Ca₃Pd₂In₃Ge in P31m, #157, Caᵢ⁰, 27 atoms/cell
functional: DFT-r2SCAN
density of states within about 0.4 eV of the Fermi level: 0.398 states/eV per atom

Ta2WVS8 in P3m1, As substituting for S (site 6 of 8), 1 in 24
functional: HSE06+D3(BJ)
remark: doubtful: the cells may be in different spin or electronic states, so their differences needn't come from the stated change
density of states within about 0.4 eV of the Fermi level: 0.293 states/eV per atom
spin polarisation near the Fermi level: -5.15 %
net spin moment of the cell: 5.841 μB

Zr₄H₃F in I-42m, #121
functional: DFT-r2SCAN
density of states within about 0.4 eV of the Fermi level: 0.468 states/eV per atom

Fe₃Ga₂ in R-3m, #166, Hg_Ga, 1 out of 14
functional: TM
density of states within about 0.4 eV of the Fermi level: 0.628 states/eV per atom
spin polarisation near the Fermi level: -31.16 %
net spin moment of the cell: 45.7 μB
largest spin moment on one atom: 2.363 μB

Ca₂IrB in R3m, #160, V_Ir⁰, 28 atoms/cell
functional: LAK
density of states within about 0.4 eV of the Fermi level: 0.556 states/eV per atom

Mg6Sn5Bi in Immm
functional: r2SCAN+D3(BJ)
density of states within about 0.4 eV of the Fermi level: 0.405 states/eV per atom

TiIrGe in P-6m2, #187, Ga_Ge, 1 out of 12
functional: r2SCAN+D3(BJ)+SOC
density of states within about 0.4 eV of the Fermi level: 0.596 states/eV per atom

MnPtCu₂ in I-4m2, #119
functional: DFT-r2SCAN
density of states within about 0.4 eV of the Fermi level: 0.268 states/eV per atom
largest spin moment on one atom: 4.023 μB